First-principles data

MgVF6 (R-3), neutral F interstitial, 32-atom cell, from the pure elements
functional: DFT (PBEsol)
formation energy E_f: -1.02 eV